With PET-OMAD-S (machine-learned potential), we obtain for tetragonal zinc diphosphide in I4122 a formation energy of -0.17 eV per atom. Experimentally, ZnP2 (phase not stated) has a formation enthalpy of -0.351 eV/atom (298 K). Calculations on tetragonal Pd2AuCu in P4/mmm with OFR2 (remark: doubtful: it includes the strain energy of another functional's geometry) yield a formation energy of -0.09 eV per atom. With r²SCAN+rVV10, we obtain for trigonal Al4NP3 in P3m1 a formation energy of -0.71 eV per atom. With PBEsol, we obtain for Ru2PtCu2Al3 in Cmm2 a formation energy of -0.33 eV per atom. Calculations on triclinic K4PdP2S8 in P-1 with r2SCAN yield a formation energy of -1.02 eV per atom. Calculations on rhombohedral CdHfN2 in R-3m with r2SCAN yield a formation energy of -0.95 eV per atom. With optB86b-vdW, we obtain for hexagonal Sc3O in P6322 (remark: doubtful: it includes the strain energy of another functional's geometry) a formation energy of -1.58 eV per atom. With MACE-MPA-0 (machine-learned potential), we obtain for Hf2Sn in I4/mmm a formation energy of -0.29 eV per atom. With PET-OMat-S (machine-learned potential), we obtain for tetragonal LaOsGe3 in I4mm a formation energy of -0.52 eV per atom. Calculations on tetragonal K4TeSe in P4/mmm with PBEsol yield a formation energy of -1.03 eV per atom. Calculations on rhombohedral In2Al5As4Sb3 in R3m with r²SCAN+SOC (remark: doubtful: it includes the strain energy of another functional's geometry) yield a formation energy of -0.39 eV per atom. With SCAN+rVV10, we obtain for rhombohedral YScSb2 in R-3m a formation energy of -1.16 eV per atom.